Calculated properties

Calculations on monoclinic La₃AgGa₃ (#12) with r²SCAN yield a dNN(Ga–Ga) of 2.52 angstrom, a shortest Ag–Ga distance of 2.69 angstrom, a shortest La–Ag distance of 3.21 angstrom and a shortest La–Ga distance of 3.23 angstrom.

With r²SCAN+rVV10, we obtain for CaBr2·H2O (Pnma) a formation enthalpy of -1.72 eV/atom.